DFT results

anisotropic Eliashberg theory in r2SCAN gives Sr4CdSi7 in Fmm2 a r2SCAN superconducting critical temperature from the anisotropic Eliashberg equations with any spin–orbit coupling (SOC) correction applied of 6.6 K. Boltzmann equation in r2SCAN+U predicts that TaV3O6 in R3 (temperature: 300, grain: 50) (remark: without scattering by spins) has a Tr(κph)/3 at 300 K from the phonon Boltzmann equation at the r2SCAN+U level of 14.41 W/mK, a lowest directional κL at 300 K (r2SCAN+U, phonon BTE) of 13.88 W/mK, a lattice thermal conductivity anisotropy κ_max/κ_min at 300 K (r2SCAN+U, BTE) of 1.11 and an average lattice thermal conductivity at 300 K for a grain size of 50 nm (r2SCAN+U) of 5.2 W/mK. r2SCAN+rVV10 predicts that TlGaAlI3 in P21/m has an average volume per atom of 34.1 Å^3/atom. phonons at Γ and the response to a field (r2SCAN+rVV10) gives Ag3 Au1 Ga2 In2 Te8 in P-4 a static dielectric constant εs (AMSET input) of 13.9 and a ħω_po of 15 meV. r2SCAN meta-GGA predicts that Mg1 Mo1 N4 W1 in P2/m has a bulk modulus B0 of 300 GPa. r2SCAN meta-GGA predicts that Ge2 N6 Sr5 in C2/m has a formation enthalpy of -0.77 eV per atom. r2SCAN meta-GGA gives Ge2 Mo1 Nb4 P1 in I4/mcm a formation enthalpy of -0.59 eV per atom. r2SCAN meta-GGA gives Al1 Fe4 Mn3 Si2 V2 in P-3m1 a bulk modulus B0 of 249 GPa.